Ru(0001), with a full layer of H in fcc hollows, C atom (in C11H24HfN3, which has no bond to the surface; bonded to 3 H and N; 3.9 Å above the adsorbate-free surface's top heavy atom) of reacted HfCp(NMe2)3 (turned into C11H24HfN3 (with H from the slab, with no bond to the surface)), coverage 0.99 per nm² by r²SCAN ΔSCF on r²SCAN+rVV10 geometries (remark: not checked against measurements; other products may be lower; the hole is probably overscreened in this small cell; a charge-transfer final state, so the main line may lie higher) -> C 1s core-level shift relative to C bonded to 3 H and N in gas-phase HfCp(NMe2)3, with the work function of the adsorbate-free surface added 0.70 eV, final-state (screening) part of the C 1s shift (relative to C bonded to 3 H and N in gaseous HfCp(NMe2)3, after adding the adsorbate-free surface's work function) -1.27 eV
silanol-terminated SiO2 (α-cristobalite, (101) face) with 4.9 single ≡Si–OH sites per nm², C atom (in C4H11HfO3; bonded to 3 H and C; one of 2 alike) of the adsorbed product of the step O-Hf(OEt)3* + H2O → O-Hf(OH)(OEt)2* + EtOH (earlier: Hf(OEt)4 monomer binds at O-H and loses OEt as EtOH), coverage 0.61 per nm² by PBEsol ΔSCF on r²SCAN+rVV10 geometries (remark: not checked against measurements; the product may have lower forms) -> core-level C 1s binding-energy shift (relative to C bonded to 3 H and C in gaseous Hf(OEt)4) -0.12 eV
OH/H-terminated Si(100)-(2×1) (one of each per dimer, all OH on the same side of the dimer row), C atom (bonded to 2 H, C and Ga; one of 3 alike) of intact adsorbed GaEt3, coverage 0.85 per nm² by HSE06 ΔSCF on r²SCAN+rVV10 geometries (remark: not checked against measurements) -> core-level C 1s binding-energy shift (relative to C bonded to 2 H, C and Ga in gaseous GaEt3) -1.92 eV
bare NiSi(010), in the setting Pnma, whose b is the shortest axis, C atom (bonded to O and Mo; one of 4 alike) of intact adsorbed Mo(CO)6, coverage 0.89 per nm² by PBEsol ΔSCF on r²SCAN+rVV10 geometries (remark: not checked against measurements; the thin slab distorts; the surface is metastable, as it has a lower form; at best metastable, as a reacted form is lower; a bond of the surface opens) -> C 1s core-level shift (work function of the adsorbate-free surface added) with respect to C bound to O and Mo in gaseous molybdenum hexacarbonyl -2.49 eV
NH2- and NH-covered beta-phase Si3N4(0001) (6.0 and 6.0 per nm², respectively), C atom (in C7H9Ru; bonded to 3 C and Ru) of the adsorbed product of the step N-H* + Ru(EtCp)2 → N-Ru(EtCp)* + EtCpH, coverage 0.67 per nm² by r²SCAN ΔSCF on r²SCAN+rVV10 geometries (remark: not checked against measurements; the product may have lower forms) -> core-level C 1s binding-energy shift (relative to C bonded to 3 C and Ru in gaseous Ru(EtCp)2) -0.96 eV, initial-state part of the C 1s shift (relative to C bonded to 3 C and Ru in gaseous Ru(EtCp)2) -0.19 eV, final-state (screening) part of the C 1s shift (relative to C bonded to 3 C and Ru in gaseous Ru(EtCp)2) -0.77 eV
0.5 ML O(3-fold hollow)/Mo(110)-(2×1), C atom (bonded to N and 2 C; one of 2 alike) of intact adsorbed benzotriazole, coverage 0.89 per nm² by r²SCAN ΔSCF on r²SCAN+rVV10 geometries (remark: not checked against measurements) -> core-level C 1s binding-energy shift (relative to C bonded to N and 2 C in gaseous benzotriazole, 1.38, 1.40 and 1.41 Å from its heavy neighbours, after adding the adsorbate-free surface's work function) -0.43 eV, initial-state part of the C 1s shift (relative to C bonded to N and 2 C in gaseous benzotriazole, 1.38, 1.40 and 1.41 Å from its heavy neighbours, after adding the adsorbate-free surface's work function) 2.03 eV, final-state (screening) part of the C 1s shift (relative to C bonded to N and 2 C in gaseous benzotriazole, 1.38, 1.40 and 1.41 Å from its heavy neighbours, after adding the adsorbate-free surface's work function) -2.46 eV
nitrided SiO2 on the (11-20) face of 4H-SiC, C atom (bonded to 1 H at 1.08 Å and 3 Si at 1.86 to 1.87 Å; bonded to the added H; 3.9 Å into the 4H-SiC from the interface) at a Si vacancy with added 4 H (charge 0; 1.9 Å into the 4H-SiC from the interface) in a stack by HSE06 ΔSCF (remark: atoms' shifts narrowly missed their lab check; one small model of the interface) -> C 1s core-level shift relative to the mean binding energy inside defect-free 4H-SiC -0.05 eV
hydroxylated m-HfO2(-111) slab with 2.3 singly coordinated and 2.3 bridge-bonded OH groups per nm² of surface, C atom (bonded to 3 H and Ga; C-Ga 1.99 Å; one of 2 alike) of intact adsorbed GaMe3, coverage 0.76 per nm² by PBEsol ΔSCF on r²SCAN+rVV10 geometries (remark: not checked against measurements) -> C 1s core-level shift (CLS) referenced to C with 3 H and one Ga as bonded neighbors in the free TMGa molecule -1.29 eV